Calculated properties

## IrPt3Sn8 (Pm-3m)
WC results
remark: doubtful: it includes the strain energy of another functional's geometry
mixing energy relative to PtSn2 and IrSn2 in the Fm-3m structure: -14.68 meV per atom